Simulation summary

compound & symmetry & system & method & formation energy [eV/atom] & experimental value \\
\hline
Hf2AgN & P63/mmc & - & r2SCAN & -0.95 & - \\
Ir$_{2}$Si$_{3}$ & #194 & - & r2SCAN & -0.57 & - \\
Tm$_{2}$Te$_{5}$ & #63 & - & r²SCAN+rVV10 & -1.14 & - \\
chromium trifluoride (CrF$_{3}$) & #167 & - & r²SCAN+U & -3.04 & formation enthalpy -265.2 kcal/mol (298 K) \\
CuZnGaS3 & I-42d & - & HSE06 & -0.81 & - \\
NiIn24As7Se48 & P1 & - & r²SCAN+rVV10 & -0.50 & - \\
La$_{2}$B$_{4}$O$_{9}$ & #2 & - & r2SCAN & -3.10 & - \\
Zr5Ru19P12 & P-62m & - & r2SCAN & -0.89 & - \\
CrGeSbO$_{6}$ & #102 & - & r²SCAN+U+rVV10 & -1.99 & - \\
Ga$_{12}$Zr$_{36}$O$_{12}$N & #6 & non-spin-polarized & r2SCAN & -1.51 & - \\
TeSe$_{2}$ & #166 & - & r²SCAN+rVV10 & 0.00 & - \\
CdCa$_{2}$As$_{2}$ & #36 & - & r²SCAN+rVV10 & -1.12 & - \\
TaHfB$_{4}$ & #191 & - & r2SCAN & -0.89 & - \\
ScYSrTe$_{4}$ & #10 & - & HSE06+D3 & -1.66 & - \\
SnCd$_{7}$Ag$_{16}$Si$_{8}$S$_{32}$ & #8 & - & r²SCANh & -0.59 & - \\
Ti6Co7Al16 & Fm-3m & - & r2SCAN & -0.49 & - \\
La5Ni2Cu5 & C2/m & - & r2SCAN & -0.17 & - \\
CuCaSb & #71 & non-spin-polarized & r2SCAN & -0.60 & - \\
Sc3BC3 & P4/mmm & - & r2SCAN & -0.68 & - \\
MoSmO$_{4}$Cl & #12 & - & r²SCAN+rVV10 & -2.76 & - \\
Pd$_{5}$Se$_{4}$ & #14 & - & r2SCAN & -0.33 & - \\
BaCo4O8 & R-3m & - & HSE06 & -1.46 & - \\
Al$_{16}$SrBa$_{7}$O$_{32}$ & #1 & - & r2SCAN & -3.32 & - \\
Pt$_{4}$Mn & #87 & - & r2SCAN & -0.35 & - \\